{"compound": "W", "space_group": "Im-3m", "system": "W interstitial at the 1/2⟨111⟩ edge dislocation, b = 1/2⟨111⟩, ξ ∥ ⟨112⟩, (110) glide plane, defect repeated periodically every 7.7 Å along the line", "method": "DFT (PBEsol)", "distance of its best site from the core's centre [Å]": 1.6}
{"compound": "CdTe", "space_group": "F-43m", "system": "Te vacancy at the Cd-core 30° Shockley partial, Burgers vector 1/6⟨112⟩, line along ⟨110⟩, glide plane (111), core structure: glide set, unreconstructed, one defect per 18.5 Å of line", "method": "r2SCAN meta-GGA", "distance of its best site from the core's centre (charge 0) [Å]": 2.7, "excess Voronoi volume of its best site in the clean core (charge 0) [%]": -1.3}
{"compound": "Si", "space_group": "Fd-3m", "system": "90° Shockley partial dislocation with an Si interstitial, Burgers vector 1/6⟨112⟩, line along ⟨110⟩, glide plane (111), core structure: glide set, with the single-period reconstruction, one defect per 15.4 Å of line", "method": "r2SCAN meta-GGA", "distance of its best site from the core's centre (charge 0) [Å]": 0.8, "excess Voronoi volume of its best site in the clean core (charge 0) [%]": 1.8}